| Crystal | Space group | Case | Functional | Result |
|---|---|---|---|---|
| orthorhombic ZnHg₄Se₂Te₃ | Imm2 | +1.5% [001]/[010] shear strain | DFT-r2SCAN | energy relative to the unstrained cell 0.464 meV/atom; shear stress 0.314 GPa |
| rhombohedral CdPb₃Se₃Te | R3m | - | GFN1-xTB (tight binding) | bulk modulus 73 GPa |